Computed values

Hf2ZrS6 (space group C2/m); DFT (LDA); calculated E_g: 0.62 eV
ordered Mo0.25W0.75S2, 2D form; DFT-HSE06; calculated E_g: 2.38 eV
SnSi2 (010) (space group Imm2), hydrogen-terminated film, 12.4 Å thick; HSE06@PBE; calculated E_g: 1.17 eV
ordered InSe0.75S0.25 (space group Cm), 2D form, 2 monolayers; HSE06@PBE; calculated E_g: 1.73 eV
BiSbSeTe2 (space group R3m), 2D form, 2 monolayers; HSE06@PBE; calculated E_g: 0.66 eV
CdGePAs (space group R3m), (11-20) surface, 6.2 Å film; DFT (LDA); calculated E_g: 0.00 eV
AlGa2As3 (11-20) (space group P3m1), 6.0 Å thick layer; DFT (LDA); calculated E_g: 0.31 eV
GaSe (space group P-6m2); r2SCAN+D3(BJ); calculated E_g: 1.28 eV [measured: band gap = 1.97 eV (ε, single crystal, indirect, optical absorption)]